Computed values

compound; space group; method; remark; formation energy [eV/atom]
As5 In6 P1; #156; LDA; doubtful: it includes the strain energy of another functional's geometry; -0.20
Br1 O4 Sc3; #123; r2SCAN; -; -3.37
Br6 Ge2 Sr1; #12; rVV10; -; -1.37
intermetallic TiW5; #164; LDA; -; -0.10
ordered Ga0.5Al0.5Bi; #160; vdW-DF3-opt1; -; 0.05
EuB2; I4/mmm; PET-OMat-S (machine-learned potential); not the ground state; 0.84
vanadium iridium germanide VIrGe; #216; LDA; -; -0.45
S2 Se3 Te1 Ti3; #156; r2SCAN+rVV10; -; -1.32
rubidium tin phosphide RbSnP; #160; MACE-MPA-0 (machine-learned potential); -; -0.36
Ti2SnS3Se3; P3m1; optB88-vdW; doubtful: it includes the strain energy of another functional's geometry; -0.97
As1 Ga4 N1 P1 Sb1; #82; r2SCAN; -; -0.31
intermetallic TaCu; #129; RPA@r2SCAN; -; 0.14